Calculations on In3Ga3As5Sb (Pm) (+2.25% shear strain between [001] and [010]) with SevenNet-0 (machine-learned potential) yield an elastic strain energy of 0.745 meV per atom and a τ_shear of 0.383 GPa.

Calculations on wurtzite CuCl (P63mc) (-1% biaxial strain in the (0001) plane) with GFN1-xTB (tight binding) yield an elastic strain energy of 0.943 meV per atom and an average in-plane normal stress (+ tensile, − compressive) of -0.723 GPa.

With MEAM (force field), we obtain for Co3Pd (Imm2) (under biaxial strain of -3.6% in the (010) plane, other dimensions fixed) an elastic strain energy of 72.79 meV per atom and an average in-plane normal stress (+ tensile, − compressive) of -29.31 GPa.

With LDA, we obtain for ZrI4 (P2/c) (-1.2% uniaxial strain along [100]) an elastic strain energy of 0.274 meV per atom and a uniaxial stress (tension positive) of -0.198 GPa.